DFT results

Crystal; Case; Method; Voronoi spin population of the atom [electrons]
Si; substitutional B complexed with a Cr interstitial defect (B_Si–Cr_i), charge 0, spin 5/2, about C3v symmetry, nucleus: Si with 4 Si at 2.36 to 2.41 Å and 1 Cr at 2.79 Å, 2.79 Å from the atom with the most spin, mean of 3 alike; r2SCAN on HSE06 geometries; 0.059